First-principles data

compound; system; theory; remark; reactive adsorption energy from the gas (negative if exothermic) [eV]
BF3 adsorbed on dried amorphous SiO2, with strained, exposed Si and 1.4 free OH per nm²; coverage 0.69 per nm², reacted: split into BF2 (on O) and F (on Si), 1 B-F bond opened; HSE06-D3//r2SCAN+rVV10; "the same calculation in r2SCAN+rVV10 missed its lab check; one small patch, and a learned potential made the glass; the surface is metastable, as it has a lower form; other products may be lower"; -3.32
Me2AlCl adsorbed on the Si(100)-(2×1) surface with each dimer atom capped by one Br; coverage 0.85 per nm², reacted: split into AlCH3ClBr (with Br from the surface, unbound) and CH3 (on Si), 1 Al-C bond opened; HSE06-D3//r2SCAN+rVV10; "not checked against measurements; counts from the monomer, though the vapour can be largely dimers; other products may be lower"; -1.37
CF2 adsorbed on fluorinated monoclinic HfO2(001), with 7.6 bridging F per nm²; coverage 0.95 per nm², reacted: split into CF (on Hf and O) and F (on Hf), 1 C-F bond opened; ωB97M-V//r2SCAN+rVV10; "not checked against measurements; one of several forms of this termination; the surface is metastable, as it has a lower form; other products may be lower"; -2.80